{"formula": "initially bare Co(0001), after adsorbing 14.3 Cl per nm²", "case": "0.63 nm² cell", "xc": "r2SCAN+rVV10", "remark": "a rebuilt layer, which a real surface needn't reach; from a provisional projection", "mean Cl-Co ICOHP for added Cl bonded to 3 Co [eV]": -1.54, "mean Cl-Co bond order (ICOBI) for added Cl bonded to 3 Co": 0.23}